Simulation summary

When NiMgBO4 (Pnma, #62) is calculated with r²SCAN+U, the bulk modulus is 167 GPa.
We ran r²SCAN+rVV10 on SiB2O5 (C2221, #20) (no spin) and found that its bulk modulus is 26 GPa.